a-InGaZnO₄ cooled at a rate of 3 × 10¹² K/s, O atom (bonded to 1 Ga and 2 Zn; 3.03 Å from the defect) at an O vacancy holding one H (charge -1; as H on metal; the missing O was bonded to 2 In and 1 Ga; nearest metals Ga at 1.5 Å, In at 1.8 Å, In at 2.3 Å, Zn at 3.1 Å and Zn at 3.2 Å) / HSE06 on r²SCAN geometries (remark: such values missed their lab check; a learned potential made the glass; it may ionize in a larger cell; metals trap two of the electrons, and in HSE06 such forms are almost never as stable as charge +1) / ¹⁷O QCC (C_Q) 5.51 MHz